First-principles data

gaseous LaMe, name: methyllanthanum / ωB97M-V//ωB97X-D3(BJ) (remark: not a one-electron transition, so may not be a spectrum's first strong band) / La 6s share of the orbital emptied by vertical ionization 80 % / La 5d share of the orbital emptied by vertical ionization 16 % / root-mean-square radius of the orbital emptied by vertical ionization 2.4 Å